First-principles data

Within r2SCAN meta-GGA, zinc-site gold (Au_Zn) (site 3 of 6) in trigonal Mg2Zn6S7Se in P3m1 (substitution level 1/18) is found to have a lattice constant a of 3.876 Å, a lattice parameter c of 25.59 Å, an average bond length at the dopant site (4 nearest neighbors) of 2.518 Å and a per-atom volume change ΔV/V0 of 0.445 %.

Within r2SCAN+rVV10, hexagonal Ti2GaN in P6_3/mmc is found to have an electronic DOS in a window of about ±0.4 eV centered on the Fermi energy of 0.409 states/eV per atom.